Compound; Symmetry; System; Functional; Remark; Result
Ti2LaNaO6; R3; neutral missing Ti atom (v_Ti) (site 2 of 2), 40-atom host supercell, chemical potentials taken from the elemental phases; DFT (r2SCAN); -; E_f 16.07 eV
Au4Y3Si4; Immm; -; DFT (r2SCAN); -; formation energy -0.81 eV per atom
RuSrP; P4/nmm; -; r2SCAN+SOC; -; D(E) averaged from about 0.2 eV below to about 0.2 eV above EF 0.531 states/eV per atom
Al12AgCu; C2/m; -; PET-OMAD-S (machine-learned potential); -; volume per atom 15.8 Å³/atom
PtMn3Nb2; R-3m; -; r2SCAN+SOC; -; D(E) averaged from about 0.4 eV below to about 0.4 eV above EF 0.970 states/eV per atom
Ni2PdCo; Cm; neutral antisite Co on the Pd sublattice (Co_Pd), 36-atom simulation cell; SOGGA; -; "D(E) averaged from about 0.4 eV below to about 0.4 eV above EF 1.273 states/eV per atom; spin polarization near the Fermi level -66.06 %; largest on-site spin moment 1.863 Bohr magnetons"
CoPTe; Pmn21; (1 0 0)-oriented surface, 7.2 Å thick film; DFT (r2SCAN); -; "mean nearest-neighbour (NN) spacing 2.244 Å; film thickness (nucleus to nucleus) 6.002 Å; smallest interatomic separation 2.132 Å"
Mo4Ta5; I4/mmm; -; DFT (r2SCAN); -; "cell length a 9.707 Å; unit-cell edge length c 3.214 Å; mass density 14.13 g/cm³; mean nearest-neighbour (NN) spacing 2.757 Å; smallest interatomic separation 2.745 Å"
In2Se; P-3m1; (10-10)-oriented surface, 10.5 Å thick film; rMS-RPBEl; -; D(E) averaged from about 0.2 eV below to about 0.2 eV above EF 0.206 states/eV per atom
Ni3Co3W2; R32; (10-10)-oriented surface, 5.8 Å thick film; WC; doubtful: it includes the strain energy of another functional's geometry; γ_surf 3.39 J/m2
NiTiGe; P4/nmm; neutral antisite Ti on the Ni sublattice (Ti_Ni), 24-atom host supercell, chemical potentials taken from the elemental phases; r2SCAN+rVV10; -; E_f 0.77 eV
Mg3Ba4; Cmmm; Al on the Mg site (Al_Mg), 1 out of 12; DFT (PBEsol); -; substitution energy E_sub 0.09 eV
BiSn3Te4; R-3m; (10-10)-oriented surface, 5.3 Å thick film; DFT (r2SCAN); -; D(E) averaged from about 0.2 eV below to about 0.2 eV above EF 0.271 states/eV per atom
Ir5Mo; C2/m; (0 1 0)-oriented surface, 7.7 Å thick film; HSE12+SOC; -; D(E) averaged from about 0.2 eV below to about 0.2 eV above EF 0.684 states/eV per atom
stannite Cu2HgGeTe4; I-42m; (100) surface, 15.3 Å film; hybrid DFT (HSE06); -; calculated direct band gap 0.600 eV
W2VSi6; I4/mmm; -; r2SCAN+SOC; -; formation energy -0.33 eV per atom
ordered BaZn2Si1.5Ge0.5O7; Pm; -; hybrid DFT (HSE06); -; calculated E_gap 5.05 eV
ordered In0.5Al0.5As; P3m1; (11-20)-oriented surface, 12.4 Å thick film; hybrid DFT (HSE06); -; "mean nearest-neighbour (NN) spacing 2.489 Å; film thickness (nucleus to nucleus) 11.14 Å; smallest interatomic separation 2.415 Å"
GaAgMgCaSe4; I-4; -; DFT (PBEsol); -; bulk elastic modulus 48 GPa
AlAg2Ba; P63/mmc; In on the Ag site (In_Ag), 1 out of 16; DFT (PBEsol); -; D(E) averaged from about 0.4 eV below to about 0.4 eV above EF 0.567 states/eV per atom
RhKRb2F6; Fm-3m; (1 1 0)-oriented surface, 6.3 Å thick film; HISS; -; calculated E_gap 5.53 eV
ScSeCl; Pmmn; 2D sheet, 3L; DFT-LDA; -; hole eff. mass (directional harmonic avg.) 0.326 m₀
LiLa2SbO6; P21/c; neutral La vacancy, 40-atom cell; WC; -; "net magnetic moment of the simulation cell (spin only) 3 Bohr magnetons; largest on-site spin moment 0.562 Bohr magnetons"
Sc2Te3; P-1; neutral missing Te atom (v_Te) (site 1 of 6), 40-atom simulation cell; DFT (r2SCAN); doubtful: the moment doesn't fit the electron count, so bands are partly filled on this k-mesh; "net magnetic moment of the simulation cell (spin only) 1.815 Bohr magnetons; largest on-site spin moment 0.204 Bohr magnetons"